DFT results

Crystal  Space group  System  Method  Mean B–C distance (defect B to 3 C neighbours) [Å]  net integrated spin magnetization [μ_B]
3C-SiC  F-43m  Al on Si's site next to B on Si's site, 3C polytype, charge 0, Cs symmetry  r²SCAN  1.652  0